{"formula": "NaAl2Se3I", "sg": "Cm", "xc": "r²SCAN+rVV10", "cell volume per atom [Å^3/atom]": 29.3}
{"formula": "Nb4W5Sn", "sg": "No. 166", "case": "without spin polarization", "xc": "DFT (r2SCAN)", "cell volume per atom [Å^3/atom]": 17.1}
{"formula": "SrH2", "sg": "P42/mnm", "xc": "hybrid DFT (HSE06)", "computed bandgap [eV]": 3.64}
{"formula": "Li2CN2", "sg": "No. 194", "xc": "DFT (r2SCAN)", "ε(0)": 5.6}
{"formula": "RbCaBi", "sg": "No. 62", "xc": "DFT (r2SCAN)", "total magnetic moment per atom [μB per atom]": 0.00}
{"formula": "Li2Ge4Sb3", "sg": "No. 166", "xc": "DFT-PBEsol", "calculated density [g/cm³]": 5.95, "density of states at the Fermi level [per eV per atom]": 0.40}
{"formula": "Pb3Te2I2", "sg": "No. 166", "xc": "DD-r²SCANH with spin-orbit coupling", "smallest vertical gap relative to the band gap Eg, both from DD-r2SCANH [eV]": 0.00}
{"formula": "Sr2GeS4", "sg": "No. 11", "xc": "r²SCAN+rVV10, averaged at 300 K", "direction-averaged hole mass [m0]": 0.84}
{"formula": "NaAlGe", "sg": "No. 129", "xc": "DFT (r2SCAN)", "remark": "only rough, in a semimetal", "median-to-maximum ratio of the plasma frequencies along the three principal axes": 1}
{"formula": "L11 PtCu", "sg": "R-3m", "xc": "r²SCAN+rVV10, from the optical spectrum", "plasma frequency of the conduction electrons [eV]": 7.22}
{"formula": "LiLuI3", "sg": "P6322", "xc": "r²SCAN+rVV10, from the optical spectrum", "plasma frequency of the conduction electrons [eV]": 2.42}
{"formula": "TiCoB3", "sg": "No. 63", "xc": "a learned potential, quasi-harmonic to first order, on a structure that the potential relaxed and DFT didn't", "average linear thermal expansion coefficient at 300 K (machine-learning potential) [ppm/°C]": 6.0, "linear thermal expansivity α averaged over 300–1000 K with a machine-learned force field [ppm/°C]": 8.0, "mean Grüneisen constant at 300 K using a machine-learned force field": 1.46, "(∂P/∂T)_V at 300 K from a machine-learned interatomic potential [MPa/K]": 4.68, "a-axis CTE at 300 K (MLIP) [ppm/°C]": 7.4, "linear thermal expansivity parallel to b at T = 300 K (machine-learned force field) [ppm/°C]": 5.8}
{"formula": "Ba2Sn", "sg": "No. 225", "xc": "HSE06, of the electrons alone, at long wavelengths", "birefringence Δn": 0.000, "optical index n": 3.000}
{"formula": "TiGeF6", "sg": "No. 148", "xc": "hybrid DFT (HSE06)", "computed direct gap Eg^dir [eV]": 3.92}
{"formula": "Cs2Ni3As3", "sg": "No. 187", "xc": "r²SCAN+rVV10", "ωp,max [eV]": 4.48, "plasma frequency anisotropy ωp,max/ωp,mid": 6.4}
{"formula": "Ca3PdO4", "sg": "No. 12", "xc": "r²SCAN+rVV10", "formation enthalpy [eV/atom]": -2.56}
{"formula": "Mn2Ga2S5", "sg": "No. 164", "xc": "r²SCAN+rVV10", "electron DOS mass [m0]": 0.28, "minimum directional electron effective mass [m0]": 0.22, "maximum directional electron effective mass [m0]": 0.52, "energy separation to the next conduction band at the CBM [eV]": 0.32, "m*_DOS,h [m0]": 1.78, "mh* along the lightest direction [m0]": 0.69}
{"formula": "Na5SbS4Br2", "sg": "Amm2", "xc": "DFT-PBEsol", "total magnetic moment per atom [μB per atom]": 0.00}
{"formula": "RbSr3AuO6", "sg": "No. 167", "xc": "a learned potential, which relaxed it where DFT didn't", "volume from machine-learning force field relaxation without DFT refinement [Å^3/atom]": 15.42, "E_form (relaxed and evaluated with an ML potential) [eV/atom]": -1.991, "E_hull (ML potential only, no DFT relaxation) [meV atom⁻¹]": 63}
{"formula": "ordered Ba0.5Sr0.5ThN2", "sg": "No. 187", "case": "gap: HSE06, wavelength: 589, thickness: 500", "xc": "an independent-particle absorption spectrum (r²SCAN+rVV10, shifted to HSE06's gap)", "computed absorption onset offset E_onset − Eg [eV]": 0.24, "real refractive index (589 nm)": 2.96, "birefringence (λ = 589 nm)": 0.231}
{"formula": "BaAl2S4", "sg": "No. 66", "xc": "DFT (r2SCAN)", "calculated density [g/cm³]": 2.94, "energy above the convex hull of competing phases [meV atom⁻¹]": -44, "energy of cohesion [eV/atom]": 4.74}
{"formula": "ordered Ge0.5Si0.5O2", "sg": "No. 82", "xc": "DFT (r2SCAN)", "calculated density [g/cm³]": 2.99, "energy above the convex hull of competing phases [meV atom⁻¹]": 50, "energy of cohesion [eV/atom]": 5.69}
{"formula": "ordered NaHg0.5Cd0.5", "sg": "No. 225", "xc": "DFT (r2SCAN)", "calculated density [g/cm³]": 5.92, "energy above the convex hull of competing phases [meV atom⁻¹]": 59, "energy of cohesion [eV/atom]": 1.06, "density of states at the Fermi level [per eV per atom]": 0.42}
{"formula": "AgNbMoO6", "sg": "No. 1", "xc": "PBE0", "computed bandgap [eV]": 3.83}
{"formula": "CaSnI4", "sg": "No. 11", "xc": "r²SCAN+rVV10", "total magnetic moment per atom [μB per atom]": 0.00}
{"formula": "cubic Laves phase ZrZn2", "xc": "DFT-PBEsol", "formation enthalpy [eV/atom]": -0.33, "lab value": "formation enthalpy = -148 kJ/mol (298 K)"}
{"formula": "La2O2Te", "sg": "No. 139", "xc": "DFT (r2SCAN)", "formation enthalpy [eV/atom]": -3.30}
{"formula": "ScTeI", "sg": "No. 59", "xc": "vdW-DF3-opt2", "formation enthalpy [eV/atom]": -1.25}
{"formula": "LiSr2MnH6", "sg": "No. 225", "xc": "r²SCAN+rVV10", "formation enthalpy [eV/atom]": -0.52}
{"formula": "ordered W0.5Mo0.5B", "sg": "No. 38", "xc": "anisotropic Eliashberg theory in PBEsol", "critical temperature within the anisotropic Migdal–Eliashberg formalism [K]": 5.0}
{"formula": "Sr(N3)Cl", "sg": "No. 11", "xc": "r²SCAN+rVV10", "minimum optical phonon frequency at q = 0 [cm^-1]": 84, "frequency of the highest optical mode at the Γ point (LO–TO splitting included) [cm^-1]": 2229}
{"formula": "Pd3Ga", "sg": "I4/mmm", "xc": "DFT (r2SCAN)", "cell volume per atom [Å^3/atom]": 14.7}